Computed values

[r2SCAN on HSE06 geometries] wurtzite ZnO [P63mc], Re on Zn's site, charge +2, spin 3/2, about Cs symmetry, nucleus: Zn with 4 O at 1.90 to 2.15 Å, 3.02 Å from the atom with the most spin (remark: the isotropic part lacks core polarization): isotropic hyperfine coupling constant of ⁶⁷Zn = 8.31 MHz, b(⁶⁷Zn) (hyperfine convention A∥ = a + 2b) = 0.16 MHz